Calculated properties

We ran PBEsol on the (11-20) surface of wurtzite InSb (P63mc) (6.9 Å film) and found that its ionization potential is 4.94 eV. As measured, InSb (F-43m) has an ionisation energy of 4.77 eV.
We ran LDA on a sheet of In5GaSe6 (Cm) (2 layers) (remark: doubtful) and found that its ionization potential is 5.86 eV.
When the (111) facet of cubic diamond (C) (18.5 Å film, hydrogen-capped) is calculated with PBE0@PBE, the ionization potential is 4.33 eV.
When the (110) surface of zinc-blende AlP (F-43m) (3.9 Å film) is calculated with SCAN, the ionization potential is 6.32 eV.
When the (0001) facet of corundum-type In2O3 (#167) (12.1 Å film) is calculated with PBEsol, the ionization potential is 6.39 eV. Experimentally, In2O3 (Ia-3) has an ionisation energy of 8.15 eV.
When a sheet of HfSSe (P3m1) (2 layers) is calculated with LDA, the ionization potential is 5.93 eV.
When the (110) facet of ZnBeSe2 (#122) (7.8 Å film) is calculated with HSE06@PBE, the ionization potential is 6.52 eV.
When a two-dimensional structure of GeBiSbTe4 is calculated with RPBE (remark: doubtful), the ionization potential is 4.43 eV.
When the (11-20) facet of InAlO3 (#161) (7.8 Å film) is calculated with LDA, the ionization potential is 6.91 eV.
We ran PBE on the (11-20) facet of wurtzite MgTe (11.5 Å film) and found that its ionization potential is 5.84 eV.
When a (110)-cut slab of CdO (about 9 Å thick, with Mg for the outermost Cd) is calculated with WC, the ionization potential is 5.19 eV.
We ran PBEsol on the (11-20) facet of GaIn2As3 (#156) (4.2 Å film) and found that its ionization potential is 5.18 eV.